First-principles data

Tersoff (force field) run on trigonal GeSi5 (P3m1, No. 156), ε_biax = +1.5% in the (0001) plane finished: energy relative to the unstrained cell = 5.879 meV/atom, mean in-plane stress, positive in tension = 3.015 GPa
PBEsol run on rhombohedral Bi2FeAlO6 (R3, No. 146), +3% biaxial strain parallel to (0001), zero out-of-plane strain (remark: not the ground state; doubtful: two programs disagree under PBEsol) finished: energy relative to the unstrained cell = 22.26 meV/atom
PBE run on BaTiTe2H2 (Pmm2), +0.75% biaxial strain in the (100) plane finished: energy relative to the unstrained cell = 0.866 meV/atom, mean in-plane stress, positive in tension = 0.955 GPa
PET-MAD-S 1.6+D3(BJ) (machine-learned potential) run on Janus SnSSe (P3m1, No. 156), +1.5% biaxial strain parallel to (0001), zero out-of-plane strain finished: energy relative to the unstrained cell = 5.268 meV/atom, mean in-plane stress, positive in tension = 2.236 GPa
r²SCAN run on BiSbSe3, sheet, strained +1% along both in-plane axes finished: energy relative to the unstrained cell = 1.577 meV/atom, mean in-plane stress, positive in tension = 0.889 N/m
MACE-MPA-0 (machine-learned potential) run on rhombohedral BiFe2AlO6 (R3, No. 146), [1-100], [0001] shear strain component = +3.6% finished: energy relative to the unstrained cell = 2.520 meV/atom, shear stress = 1.929 GPa
SevenNet-l3i5+D3(BJ) (machine-learned potential) run on SnPt2S6 (P-31m), +1% biaxial strain in the (0001) plane finished: energy relative to the unstrained cell = 1.718 meV/atom, mean in-plane stress, positive in tension = 1.385 GPa
rev-vdW-DF2 run on AsI3 (R-3), -1.6% uniaxial strain along [1-100] finished: energy relative to the unstrained cell = 1.028 meV/atom, uniaxial stress, positive in tension = -0.540 GPa
PET-OMat-S+D3(BJ) (machine-learned potential) run on orthorhombic hafnium zirconate (Pmmn, No. 59), under uniaxial strain of +1% in the [100] direction, other dimensions fixed finished: energy relative to the unstrained cell = 1.307 meV/atom, uniaxial stress, positive in tension = 3.691 GPa
SevenNet-0 (machine-learned potential) run on orthorhombic Mg2Zn2TeSe3 (Fmm2, No. 42), ε_biax = +1.5% in the (001) plane finished: energy relative to the unstrained cell = 1.830 meV/atom, mean in-plane stress, positive in tension = 0.722 GPa
EAM (force field) run on rhombohedral TiWNi3Al3 (R3m, No. 160), [11-20], [0001] shear strain component = +3.6% finished: energy relative to the unstrained cell = 0.497 meV/atom, shear stress = 0.318 GPa
PBEsol run on orthorhombic Y3Ru (Pnma, No. 62), ε_biax = -1% in the (001) plane finished: energy relative to the unstrained cell = 1.867 meV/atom, mean in-plane stress, positive in tension = -1.109 GPa
PET-MAD-S 1.6 (machine-learned potential) run on orthorhombic Mo2Pt3Pd (Pmm2, No. 25), +2% biaxial strain parallel to (001), zero out-of-plane strain finished: energy relative to the unstrained cell = 19.76 meV/atom, mean in-plane stress, positive in tension = 10.04 GPa
r²SCAN run on cristobalite-like germanium(IV) selenide (I-42d, No. 122), uniaxial [100] strain of -0.8% (remark: doubtful: it includes the strain energy of another functional's geometry) finished: energy relative to the unstrained cell = 0.953 meV/atom
PBEsol run on LiCuZr4Sb6 (I-42m), -3% uniaxial strain along [110] (remark: doubtful) finished: energy relative to the unstrained cell = 4.513 meV/atom
WC run on rutile (titanium(IV) oxide), uniaxial [001] strain of -1.5% finished: energy relative to the unstrained cell = 2.916 meV/atom, uniaxial stress, positive in tension = -6.110 GPa
PET-MAD-S 1.6 (machine-learned potential) run on ReO3-type aluminium trifluoride, ε_biax = -2% in the (001) plane finished: energy relative to the unstrained cell = 10.64 meV/atom, mean in-plane stress, positive in tension = -7.669 GPa
PBEsol run on rhombohedral MgZnO2 (R-3m, No. 166), uniaxial [1-100] strain of -1% finished: energy relative to the unstrained cell = 0.803 meV/atom, uniaxial stress, positive in tension = -2.511 GPa
PBE run on monoclinic Mg3Zn5O8 (Pm, No. 6), ε_biax = +2% in the (001) plane finished: energy relative to the unstrained cell = 4.312 meV/atom, mean in-plane stress, positive in tension = 2.849 GPa
PET-OMAD-S (machine-learned potential) run on B3 silver monochloride, uniaxial [110] strain of +3% finished: energy relative to the unstrained cell = 0.706 meV/atom, uniaxial stress, positive in tension = 0.339 GPa
PET-OMAD-S (machine-learned potential) run on tetragonal Zr2TiMoN4 (I-4m2, No. 119), ε_biax = -2% in the (001) plane finished: energy relative to the unstrained cell = 18.97 meV/atom, mean in-plane stress, positive in tension = -14.79 GPa
r²SCAN run on trigonal diindium trioxide (P3_121, No. 152), ε_biax = -1% in the (11-20) plane finished: energy relative to the unstrained cell = 2.311 meV/atom, mean in-plane stress, positive in tension = -2.774 GPa
MEAM (force field) run on hexagonal MnCo (P-6m2, No. 187), uniaxial [0001] strain of -1.5% finished: energy relative to the unstrained cell = 1.522 meV/atom, uniaxial stress, positive in tension = -2.825 GPa
rigid-ion Morse (force field) run on rutile germanium(IV) oxide, ε_biax = -1% in the (001) plane finished: energy relative to the unstrained cell = 3.047 meV/atom, mean in-plane stress, positive in tension = -5.303 GPa